First-principles data

With PBEsol, we obtain for SrPb2F6 (Immm) a total (electronic + ionic) dielectric constant of 19.9.

With HSE06, we obtain for ScInN (R-3m) a calculated band gap of 0.00 eV.

With PET-OMat-S (machine-learned potential), we obtain for Be2GeSiP4 (I-4) (remark: without LO-TO splitting) a highest Γ-point phonon frequency of 600 cm^-1.

Calculations on Ti2Fe3P2 (R3m) with PBEsol yield a reciprocal of the direction-averaged inverse hole effective mass of 0.632 mₑ, a G_Hill of 119.2 GPa, a polycrystalline Young's modulus (Hill) of 305.6 GPa, a single-crystal elastic constant C11 of 400.6 GPa and a single-crystal elastic constant C12 of 149.3 GPa.

Calculations on SrLiAs (P63/mmc) with PBEsol (remark: without LO-TO splitting) yield a highest Γ-point phonon frequency of 392 cm^-1.

Calculations on LiFeHf2O6 (R3) with r2SCAN yield a volume of 11.4 Å³/atom.

With PBEsol, we obtain for LiLa2AuO2Te2 (P-4m2) (on the lattice of LiLa2AuO2Se2) (remark: doubtful) a total (electronic + ionic) dielectric constant of 17.5.

Calculations on CaLaPd2As2 (P-3m1) with r2SCAN yield a phonon resistivity ρ_ph perpendicular to c at T = 300 K of 14.08 μΩ cm, a ρ_c (phonon-limited, 300 K) of 519.4 μΩ cm, a λ_ep of 0.255 and an electron MFP at 300 K of 13.73 nm.

With HSE06, we obtain for rhombohedral perovskite LaCuO3 (+2.4% uniaxial strain along [0001]) a calculated band gap of 0.00 eV.

Calculations on ordered Cd0.25Hg0.75O (Pm-3m) with PBEsol yield a volume of 13.8 Å³/atom.

Calculations on YAl2GaN4 (Pmm2) with PBEsol yield a volume of 12.3 Å³/atom.

With LDA, we obtain for K2YBiS4 (P2/m) an electron band mass of 0.39 mₑ.